Computed values

Compound & Space group & Theory & Remark & Calculated band gap [eV] \\
\hline
Cu2K2Te5 & #63 & HSE06 & - & 0.37 \\
NaAl(CO3)(OH)2 & #74 & DD-r²SCANH & - & 9.94 \\
C2CrGd & #194 & r2SCAN & - & 0.00 \\
GdLaNa2Te4 & #66 & r²SCAN+rVV10 & - & 1.58 \\
BrCsF4Tl4 & #10 & PBEsol & - & 1.48 \\
ZnCl2 & I-42d & HSE06 & - & 5.59 \\
Cs3SbF6 & I4 & HSE06 & - & 5.56 \\
SmCrC2 & Amm2 & r2SCAN & 4f levels left out & 0.00 \\